Q: What does HSE06 give for the F<sub>O</sub>-Y<sub>Hf</sub> associate in ferroelectric orthorhombic hafnium(IV) oxide (charge -1, spin 1/2, on the O site with 3 Hf at a mean 2.10 Å, about C1 symmetry, nucleus: Hf with 7 O at 2.06 to 2.22 Å, 3.38 Å from the atom with the most spin) (remark: hardly checked against measurements for such a metal; this charge is never the stable one; the electron may be partly the host's own; the orbital term is left out, and may be large; the isotropic part lacks core polarization)?
A: The A<sub>iso</sub>(¹⁷⁷Hf) is 30.4 MHz and the axial part (A∥ − A<sub>iso</sub>)/2 of the ¹⁷⁷Hf hyperfine tensor is -0.93 MHz.